Computed values

*CHOH → *COH + *H over Rh(100) by rev-vdW-DF2 (remark: not checked against measurements) -> reaction energy with each species adsorbed separately -0.70 eV
clean InAs(110), reaction Te (adatom) + As (top layer) → Te (top layer) + As (adatom) (an adatom's exchange into the top layer), 1.57 nm² cell by RPBE//r2SCAN+rVV10 (remark: not checked against measurements) -> ΔE_rxn 0.05 eV
reaction Ta(Cp)* → Ta* + (Cp)* on Si-terminated TaSi2(10-12) precovered with 15.7 Si per nm², slab cell with a surface area of 1.53 nm² by RPBE//rev-vdW-DF2 (remark: this method puts whole depositions too far uphill; the surface itself rearranges; the layer rearranges into a lower form than its reference; an adsorbed state may be short-lived; the layer has a lower arrangement that the search missed; the layer is metastable) -> reaction energy with each species adsorbed separately 1.58 eV
dissociation of adsorbed Si3H8 into SiH3SiHSiH3* and H* on Si-terminated CoSi2(111) bearing 3.6 CO per nm², slab cell with a surface area of 1.12 nm² by optB88-vdW//rev-vdW-DF2 (remark: not checked against measurements; an adsorbed state may be short-lived) -> reaction energy with each species adsorbed separately -0.51 eV
BPSG oxide with atomic ratios B/Si = 3/14 and P/Si = 2/14 (simulation cell Si28B6P4O75), reaction P-O + HBr → P-Br + H-O of one molecule with one P-O bond, scissile P–O bond of 1.58 Å, picked for low TS and product energy, attacked P bound to 4 O, leaving O bound to 1 P and 1 Si at an angle of 137° to the bond by r2SCAN+rVV10 (remark: this method missed its lab check on reaction energies; the glass is a bond-switching model) -> ΔEr with respect to the isolated gas molecule and the empty glass host (exothermic if < 0) -0.06 eV
the reaction Si3H8* → SiH3SiH2SiH2* + H* on Si-terminated IrSi(011) (axes b < a < c) precovered with 2.5 CH2CHCH2 per nm², 1.57 nm² cell by RPBE//rev-vdW-DF2 (remark: not checked against measurements; it may split as it lands; the layer rearranges into a higher form than its reference, and a lower one may exist; an adsorbate has partly split; an adsorbed state may be short-lived) -> reaction energy with each species adsorbed separately -0.51 eV
dissociation of adsorbed Al(CH3)3I into adsorbed Al(CH3)2I and CH3 on the Al-terminated (110) surface of D0₂₃ ZrAl3 by rev-vdW-DF2 (remark: this method puts whole depositions too far uphill; an adsorbate has partly split) -> reaction energy with each species adsorbed separately -0.43 eV
non-crystalline TiO2, reaction Ti-O + H2S → Ti-SH + H-O of one molecule with one Ti-O bond, attack at the Ti of one TiO6 unit, 1.94 Å bond taken as typical, leaving O shared by 3 Ti at 113° and 134° to this bond by r2SCAN+rVV10 (remark: this method missed its lab check on reaction energies; a learned potential made the glass; other bonds change too; the search is unsure in glasses with a metal; the molecule splits at another bond first) -> ΔEr with respect to the isolated gas molecule and the empty glass host (exothermic if < 0) 1.63 eV
the reaction SiI3N(CH3)2* → N(CH3)2* + SiI3* on Si-terminated Mo5Si3(110) by rev-vdW-DF2 (remark: not checked against measurements) -> reaction energy with each species adsorbed separately -1.74 eV
non-crystalline GeS2, reaction Ge-S + HBr → Ge-Br + H-S of one molecule with one Ge-S bond, one site chosen for a low-lying TS, d(Ge–S) = 2.35 Å, ∠Ge–S–Ge = 83°, 2 S on the attacked Ge, 2 Ge on the leaving S by rev-vdW-DF2 on r2SCAN+rVV10 geometries (remark: the same calculation in r2SCAN+rVV10 missed its lab check on reaction energies; a learned potential made the glass) -> ΔEr with respect to the isolated gas molecule and the empty glass host (exothermic if < 0) -0.84 eV
amorphous SiO2 surface bearing 4.1 OH per square nanometre, etch step (*O)2SiF(OH) + HF(g) + NH3(g) → (*O)2SiF2 + H2O(g) + NH3(g) (HF replacing OH, with NH3 as the proton's relay), Si site, starting bonds (Å): F 1.59, O 1.59, O 1.61, O 1.63, cell 1.45 nm² by ωB97M-V//r2SCAN+rVV10 with a CCSD(T) cluster correction (remark: not checked against measurements; one patch of a glass that a learned potential made; one site of one small amorphous model; the reference surface relaxed to a lower form; the surface is metastable, as it has a lower form) -> ΔE_rxn (separated reactants → separated products) -0.28 eV
decomposition of chemisorbed or physisorbed Hf(NH2)Br3 to surface-bound Hf(NH)Br3 and H on Hf/N-terminated HfN(100) by optB88-vdW//rev-vdW-DF2 (remark: this method puts whole depositions too far uphill) -> reaction energy with each species adsorbed separately -0.40 eV